First-principles data

When the band of the symmetric N-H stretch of NH2 bonded to Hf (one mode per cell) at the reacting site after the step O-HfCl3* + NH3 → O-HfCl2(NH2)* + HCl (earlier: HfCl4 binds at O-H and loses Cl as HCl) on OH-terminated α-cristobalite SiO2(101) with 4.9 single Si-OH groups per nm² (supercell cross-section 1.6 nm²) is calculated with rev-vdW-DF2 (remark: the product may have lower forms), the avg. bond length (stretching bonds) is 1.024 angstrom.
We ran rev-vdW-DF2 on the band of the symmetric N-H stretch of hydrogen-bonded NH2 bonded to Si (one mode per cell) at the reacting site before the step N-MoCl4* + NH3 → N-MoCl3(NH2)* + HCl (earlier: MoCl5 binds at N-H and loses Cl as HCl; one surface proton had also moved) on (0001)-oriented β-Si3N4 with 6.0 NH2 and 6.0 NH surface species per nm² (supercell cross-section 1.5 nm²) and found that its avg. bond length (stretching bonds) is 1.025 angstrom.
When the band of the Hf-O stretch of O bonded to C and Hf (mixed with the motion of the slab's own bonds; one mode per cell) at the reacting site after the step O-H* + Hf(OMe)4 → O-Hf(OMe)3* + MeOH on hydroxylated α-Al2O3(0001), with 15.3 bridging OH per nm² (1.4 nm² cell) is calculated with r2SCAN+rVV10 (remark: the product may have lower forms), the avg. bond length (stretching bonds) is 2.013 angstrom and the k∥ (Cartesian, interatomic, along the bond) is 13.1 eV/Å².
We ran rev-vdW-DF2 on the band of the symmetric C-H stretch of CH3 bonded to N (one mode per cell) at the reacting site after the step Si-H* + Hf(NEtMe)4 → Si-NEtMe* + HfH(NEtMe)3 on Si(100)-(2×1):H with one H bonded to each Si of every dimer (supercell cross-section 1.2 nm²) (remark: the product may have lower forms) and found that its avg. bond length (stretching bonds) is 1.110 angstrom.